Simulation summary

At the DFT (LDA) level, the Li-Cu-Zn compound LiCu$_{2}$Zn in Fm$\bar{3}$m shows a ΔE$_{f}$ of -0.10 eV per atom. According to DFT (PBE), tungsten niobium aluminum carbide (WNbAlC) in P$\bar{6}$m2 has a ΔE$_{f}$ of -0.32 eV per atom. At the DFT (PBEsol) level, tantalum tungsten carbide (TaWC) in P3m1 shows a ΔE$_{f}$ of -0.39 eV per atom. According to PBE+D3(BJ), Cd4Se3S in P-43m (remark: doubtful: it includes the strain energy of another functional's geometry) has a ΔE$_{f}$ of -0.57 eV per atom. At the DFT (PBEsol) level, Al$_{3}$P$_{2}$As in P3m1 shows a ΔE$_{f}$ of -0.52 eV per atom. According to DFT (r2SCAN), NbMoCN in P3m1 has a ΔE$_{f}$ of -0.69 eV per atom. According to MACE-MPA-0 (machine-learned potential), the Rh-Cu-Al compound RhCuAl$_{2}$ in P4/mmm has a ΔE$_{f}$ of -0.66 eV per atom. According to DFT (PBEsol), Al$_{2}$NP in R$\bar{3}$m has a ΔE$_{f}$ of -0.53 eV per atom. According to vdW-DF-cx, Al$_{3}$PAs$_{2}$ in I$\bar{4}$m2 has a ΔE$_{f}$ of -0.52 eV per atom. At the DFT (PBEsol) level, half-Heusler NiZrGe shows a ΔE$_{f}$ of -0.84 eV per atom. According to r2SCAN+SOC, the Ti-Ta-Cu compound TiTaCu$_{2}$ in Fm$\bar{3}$m has a ΔE$_{f}$ of 0.09 eV per atom. At the DFT (PBE) level, the Ni-Rh-Al compound NiRhAl in P3m1 shows a ΔE$_{f}$ of -0.37 eV per atom. At the DFT (LDA) level, TaMoCN in P4/mmm shows a ΔE$_{f}$ of -0.61 eV per atom. At the AM05 level, AuCu3-type In$_{3}$Sc (remark: doubtful: it includes the strain energy of another functional's geometry) shows a ΔE$_{f}$ of -0.37 eV per atom. At the DFT (PBEsol) level, beryllium zinc sulfide (BeZnS$_{2}$) in P$\bar{4}$m2 shows a ΔE$_{f}$ of -0.93 eV per atom. According to DFT (LDA), thallium tantalum sulfide (Tl$_{3}$TaS$_{4}$) in I$\bar{4}$3m (remark: doubtful: it includes the strain energy of another functional's geometry) has a ΔE$_{f}$ of -0.64 eV per atom. According to SevenNet-l3i5 (machine-learned potential), scandium magnesium germanide (ScMgGe) in P6$_{3}$/mmc has a ΔE$_{f}$ of -0.43 eV per atom. At the vdW-DF-cx level, the Ta-V-W compound TaVW$_{2}$ in P4/mmm shows a ΔE$_{f}$ of -0.05 eV per atom. At the PBEsol+SOC level, Hf$_{3}$CN$_{2}$ in P$\bar{3}$m1 shows a ΔE$_{f}$ of -1.62 eV per atom. According to DFT (r2SCAN), potassium magnesium chloride (K$_{2}$MgCl$_{4}$) in I4/mmm has a ΔE$_{f}$ of -2.21 eV per atom. According to DFT (PBEsol), alpha-CsCl in Pm$\bar{3}$m has a ΔE$_{f}$ of -2.00 eV per atom. Experimentally, it has a formation enthalpy of -103.5 kcal/mol (298.15 K). At the DFT (PBEsol) level, niobium zirconium titanium nitride (Nb$_{2}$ZrTiN$_{4}$) in P4mm shows a ΔE$_{f}$ of -1.52 eV per atom. According to DFT (PBE), the Lu-Au-Sn compound LuAuSn in P6$_{3}$mc has a ΔE$_{f}$ of -0.73 eV per atom. According to DFT (PBEsol), the Ti-Mo-Al compound TiMoAl$_{2}$ in I4/mmm has a ΔE$_{f}$ of -0.32 eV per atom. At the optB88-vdW level, Ga2BAs2Sb in I-4m2 shows a ΔE$_{f}$ of 0.05 eV per atom. At the DFT (LDA) level, magnesium zinc selenide (MgZnSe$_{2}$) in P3m1 shows a ΔE$_{f}$ of -0.93 eV per atom. According to LAK, Cd$_{2}$TeSe in Cm (remark: doubtful: it includes the strain energy of another functional's geometry) has a ΔE$_{f}$ of -0.68 eV per atom. At the DFT (PBE) level, titanium molybdenum nitride (TiMoN$_{2}$) in P$\bar{6}$m2 shows a ΔE$_{f}$ of -1.03 eV per atom. At the DFT (PBEsol) level, rock-salt ScSe shows a ΔE$_{f}$ of -1.67 eV per atom. According to DFT (r2SCAN), tantalum niobium carbide (TaNb$_{2}$C$_{3}$) in P$\bar{3}$m1 has a ΔE$_{f}$ of -0.71 eV per atom. At the MACE-MPA-0 (machine-learned potential) level, hafnium zirconium carbide (HfZrC$_{2}$) in P4/mmm shows a ΔE$_{f}$ of -0.95 eV per atom. At the optB88-vdW level, hafnium titanium nitride (HfTi$_{2}$N$_{3}$) in I4/mmm shows a ΔE$_{f}$ of -1.95 eV per atom.